{"compound": "[VO2(C4H6O6)(H2O)3]+ in water", "system": "distorted octahedral, singlet, ligand bound by 1 carboxyl O, protonated at alcohol O ×2 and carboxyl O ×2; ligand, in any protonation state: L-tartrate", "method": "ωB97M-V/SMD//B3LYP-D4 with no outer waters", "Wiberg bond order of the V–O(carboxyl) bond": 0.15, "lowest Wiberg bond index (WBI) among the vanadium–oxo bonds": 1.92, "maximum vanadium–oxo bond order (Wiberg)": 1.94, "WBI_min(V–OH2)": 0.19, "max Wiberg BO for V–aqua bonds": 0.37}
{"compound": "amorphous HfO2 with 6.7 OH per nm²", "system": "C atom (bonded to 3 H and Al; 0.3 Å below the adsorbate-free surface's top heavy atom) of intact adsorbed AlMe2(OiPr), coverage 0.84 per nm²", "method": "r²SCAN on r²SCAN+rVV10 geometries", "remark": "one small patch, and a learned potential made the glass", "ground-state q_Bader(C) [e]": -0.71, "Q_Bader of C (final state, incl. core-hole charge) [e]": -1.37, "adsorbate's uptake of Bader electrons in response to core ionisation (overstates the charge transfer)": 0.11}
{"compound": "enol form of acetylacetone adsorbed on the clean MgO(100) surface", "system": "coverage 0.71 per nm², reacted: split into C5H7O2 (on Mg) and H (on O), 1 O-H bond opened", "method": "HSE06-D3//r²SCAN+rVV10", "remark": "other products may be lower", "energy change on reactive adsorption of the gas-phase molecule (negative if exothermic) [eV]": -1.59}
{"compound": "amorphous Si3N4 with areal densities of 4.3 × 10¹⁴ NH2/cm² and 4.3 × 10¹⁴ NH/cm²", "system": "surface N atom (bonded to 2 H and Si, and to Ti of the adsorbate; donating 2 H bonds to N; 0.8 Å below the adsorbate-free surface's top heavy atom) beside intact adsorbed Ti(NMe2)4, θ = 0.86 nm⁻²", "method": "PBEsol ΔSCF on r²SCAN+rVV10 geometries", "remark": "its lab check passed, but had no case like this; one small patch, and a learned potential made the glass; the surface is metastable, as it has a lower form; partly dissociated, with a bond stretched by over 18%; a bond of the surface opens", "E_B(N 1s) (adsorbate-free surface E_vac = 0, calibrated to one experimental line) [eV]": 402.39, "ΔBE(N 1s) vs. the substrate peak [eV]": 1.23}
{"compound": "zinc oxide ZnO", "system": "Cu_Zn–Va_O complex, in the q = -1 charge state", "method": "DFT (r2SCAN)", "remark": "such values missed their lab check, which had only other elements", "initial-state Zn 2p core-level binding-energy shift relative to the perfect crystal, averaged over 3 atoms 2.0 Å from the defect center [eV]": 0.45, "Zn 2p initial-state CLS (binding-energy scale, perfect-crystal reference) of one atom at a distance of 3.1 Å from the defect centre [eV]": -0.45, "Zn 2p initial-state CLS (binding-energy scale, perfect-crystal reference) of one atom at a distance of 3.4 Å from the defect centre [eV]": -0.45}
{"compound": "•Si≡Si_2O defect in the near-interface region of HfO2/SiO2 on (001)-oriented Si (structural model 2)", "system": "in the silicon layer, 0.6 Å away from interface 4 with SiO2, bottom (001) face", "method": "hybrid DFT (HSE06)", "remark": "one site in one model; this method failed its lab check", "(0/-1) charge transition level above the Si VBM [eV]": 1.13, "trap depth below the Si conduction band, 0/-1 transition [eV]": 0.00, "thermodynamic transition level ε(0/-1) relative to the valence band maximum of amorphous HfO2 [eV]": 3.87, "(0/-1) charge transition level below the CBM of amorphous HfO2 [eV]": 1.69, "thermodynamic transition level ε(0/-1) relative to the valence band maximum of amorphous SiO2 [eV]": 4.84, "(0/-1) charge transition level below the CBM of amorphous SiO2 [eV]": 2.63}
{"compound": "Σ43 (335)[1-10] symmetric tilt grain boundary in CsCl-type IrAl", "method": "RPBE", "remark": "not checked against measurements", "W_sep [J/m^2]": 2.85}
{"compound": "amorphous SiO2 surface bearing 4.1 OH groups per nm²", "system": "reaction O-H* + HfCl4 → O-HfCl3* + HCl at a full inhibitor layer of trimethoxy(phenyl)silane (bound by SiPh(OMe)3 + H* → SiC8H11O2* + CH4O; 2.1 per nm²), less one molecule per cell,, cell footprint 1.45 nm², gas pressure set to 10 Pa", "method": "transition-state theory on HSE06-D3(BJ)//r²SCAN+rVV10", "remark": "not checked against measurements; one patch of a glass that a learned potential made; the reference layer relaxed to a lower form; the slab has a lower form; with estimated vibrations", "activation energy for reaction out of the adsorbed state from the Arrhenius equation at 250 °C [eV]": 0.80, "log10 of the first-order rate constant for reaction of the adsorbed species, in s⁻¹, at 250 °C": 5.4, "log10(k_rev/s⁻¹) at 250 °C": 10.2, "log10 γ (γ = reaction probability per collision) at 250 °C": 0.0}
{"compound": "polar orthorhombic ZrO2", "system": "Au_i defect", "method": "DD-RSH-CAM", "remark": "a lower state may be missing; the carriers may be the host's own; a charge may not be stable; a further charge may be stable; this method missed its lab check", "most positive stable charge [e]": 4}
{"compound": "ring-C5 adsorbed on Ru(10-15)", "system": "ring-C5: a ring of bare carbon atoms", "method": "RPBE//rev-vdW-DF2", "remark": "the same calculation in rev-vdW-DF2 missed its lab check", "formation energy ΔE_f with respect to gaseous CH4 and H2 [eV]": 10.18}
{"compound": "SiMe2Cl2 adsorbed on bare NiSi(010), in the setting Pnma, whose b is the shortest axis", "system": "molecularly adsorbed at 0.89 per nm²", "method": "vdW-DF2", "remark": "not checked against measurements; the thin slab distorts; the surface is metastable, as it has a lower form; at best metastable, as a reacted form is lower in r2SCAN+rVV10", "energy of adsorption, negative when adsorption is favorable [eV]": -0.40}
{"compound": "TiO2 in the rutile structure with Be on 1 of the Ti sites and 1 O site left vacant in 16 formula units", "system": "energetically most favorable arrangement found, no external stress, P1 space group, axes of the rutile parent cell with a ≤ b, single-domain fixed-cell response at 0 K", "method": "r²SCAN+rVV10 with PBEsol's Born charges and ε∞", "remark": "this method missed its lab check; the rutile cell is partly reconstructed; the rutile cell can't hold a distortion that may lower it; the cell is polar, so this may be a frozen ferroelectric's response; undoped rutile TiO2 comes out much too soft", "relative permittivity ε_r in the c direction from the D–E chord between ±1 MV/cm": 160, "change in c-axis polarization on applying 1 MV/cm along c with the stiffer polarity [μC/cm2]": 12.70, "dielectric energy density at 1 MV/cm along the stiffer of the ±c directions [J/cm³]": 5.67, "ΔP_c at 1 MV/cm (E ∥ c, softer sense) [μC/cm2]": 15.54, "stored energy density at 1 MV/cm along c (softer field polarity) [J/cm³]": 7.02}
{"compound": "CCC* + C* formation from the star isomer of C4* on the (321) surface of molybdenum", "system": "star-C4: three bare carbon atoms around a fourth", "method": "harmonic transition-state theory on rev-vdW-DF2", "remark": "this method missed its lab check on barriers", "log10 of the forward rate constant in s⁻¹ at 200 °C": 11.4, "log10 of the forward rate constant in s⁻¹ at 300 °C": 11.8, "log10 of the forward rate constant in s⁻¹ at 400 °C": 12.0, "log10 of the reverse rate coefficient in s⁻¹ per surface site at 300 °C, for unit coverages of the reacting species": -0.3}
{"compound": "disordered RuO2/Ru(0001) with 3.8 OH nm⁻², a stand-in for ruthenium's native oxide", "system": "reaction HfCl4 → HfCl3* + Cl* at a full inhibitor layer of acetic acid (bound by AcOH + OH* → C2H3O2* + H2O; 3.8 per nm²), less one molecule per cell,, cell footprint 1.57 nm², gas pressure set to 10 Pa", "method": "transition-state theory on rev-vdW-DF2//r²SCAN+rVV10", "remark": "not checked against measurements; its electronic state is in doubt; one patch of a glass that a learned potential made; the product can fall back, so it assumes a further step that takes 1 s; the reference layer relaxed to a lower form; with estimated vibrations", "log10 of the net rate per site in s⁻¹ at 150 °C, ignoring competing reactions": -4.9, "log10 of the net rate per site in s⁻¹ at 250 °C, ignoring competing reactions": -5.5, "log10 of the net rate per site in s⁻¹ at 350 °C, ignoring competing reactions": -7.0}
{"compound": "amorphous Al2O3 bearing 7.2 OH groups per square nanometer", "system": "O atom (bonded to C, and to Al of the surface; accepting an H bond from O) of intact adsorbed acetylacetone (enol), θ = 0.90 nm⁻²", "method": "HSE06 ΔSCF on r²SCAN+rVV10 geometries", "remark": "one small patch, and a learned potential made the glass; the surface is metastable, as it has a lower form", "E_B(O 1s) (adsorbate-free surface E_vac = 0, calibrated to one experimental line) [eV]": 537.96, "ΔBE(O 1s) vs. the substrate peak [eV]": 1.97}
{"compound": "GeCl4 on OH/H-terminated Si(100)-(2×1), one of each per dimer, with the OH groups all on one side of the dimer row", "system": "molecularly adsorbed at 0.85 per nm²", "method": "ωB97M-V//r²SCAN+rVV10", "remark": "not checked against measurements; the clean slab may have lower forms; at best metastable, as a reacted form is lower in r2SCAN+rVV10", "energy of adsorption, negative when adsorption is favorable [eV]": -0.43}